CuC2N3 (Cmcm), (1 0 0) facet, top layer CuC2N3, then CuC2N3 by r²SCAN+rVV10 => outer atoms move out from slab middle (C) 0.03 Å, outer atoms move out from slab middle (Cu) -0.22 Å
indium tin telluride In2SnTe (I-42d), (1 0 1) facet, top layer a half-occupied layer of In, then Te by r²SCAN+rVV10 => outer atoms move out from slab middle (In) -0.78 Å
yttrium titanium vanadium oxide Y2TiVO6 (P2_1/c), (0 0 1) facet, top layer a half-occupied layer of Y2O2, then 2 O, TiV, 2 O, Y2O2 and 2 O by r²SCAN+U => outer atoms move out from slab middle (O) -0.03 Å, outer atoms move out from slab middle (Y) -0.40 Å
Sc-Pd compound ScPd (Pm-3m), (1 0 0) facet, top layer a half-occupied layer of Pd, then Sc by DFT-r2SCAN => outer atoms move out from slab middle (Pd) -0.29 Å
Sr-Mg-Pt compound SrMgPt (Pnma), (1 0 1) facet, top layer SrPt, then Sr by DFT-r2SCAN => outer atoms move out from slab middle (Pt) -0.32 Å, outer atoms move out from slab middle (Sr) 0.13 Å
barium hafnium fluoride BaHf2F11 (Ibam), (0 1 0) facet, top layer F, then 2 F by DFT-r2SCAN => outer atoms move out from slab middle (F) 0.18 Å
SrAs2O6 (P6_3/mcm), (10-10) facet, top layer a half-occupied layer of SrO2, then As by DFT-r2SCAN => outer atoms move out from slab middle (O) 0.01 Å, outer atoms move out from slab middle (Sr) -0.24 Å
LaGaOS2 (Pbcm), (0 1 0) facet, top layer S, then La by DFT-r2SCAN => outer atoms move out from slab middle (S) 0.02 Å
calcium palladium platinum germanide CaPdPtGe2 (P4/nmm), (1 0 1) facet, top layer a half-occupied layer of Ca, then PdGe by DFT-r2SCAN => outer atoms move out from slab middle (Ca) -0.33 Å
antifluorite Rh2As, (1 1 1) facet, top layer Rh, then As by DFT-r2SCAN => outer atoms move out from slab middle (Rh) -0.11 Å
calcium magnesium tin oxide CaMgSnO4 (Imma), (1 1 0) facet, top layer a half-occupied layer of Ca, then 2 O by DFT-r2SCAN => outer atoms move out from slab middle (Ca) -0.45 Å
Cd2Sn2As3P (C2), (0 0 1) facet, top layer a half-occupied layer of As, then Cd by r²SCAN+rVV10 => outer atoms move out from slab middle (As) -0.28 Å
chromium sulfide Cr2S3 (P-31c), (10-10) facet, top layer Cr3S4, then Cr2S4 by DFT-r2SCAN => outer atoms move out from slab middle (S) 0.18 Å, outer atoms move out from slab middle (Cr) -0.32 Å
spinel MgIn2O4 (Fd-3m), (3 1 1) facet, top layer a half-occupied layer of In, then 3 O by DFT-r2SCAN => outer atoms move out from slab middle (In) -0.19 Å
cesium chromium chloride Cs2CrCl4 (I4/mmm), (1 1 0) facet, top layer a half-occupied layer of Cl, then Cs2CrCl2 by r²SCAN+rVV10 => outer atoms move out from slab middle (Cl) -0.06 Å
lanthanum bismuth sulfide La4Bi2S9 (Pnma), (1 0 0) facet, top layer a half-occupied layer of S, then S, La, BiS, Bi, S, S, S, S, La, La, La, S, S, S, S, La, La, La, S, S, S, S, Bi, BiS, La, S, 2 S and S by r²SCAN+rVV10 => outer atoms move out from slab middle (S) -0.09 Å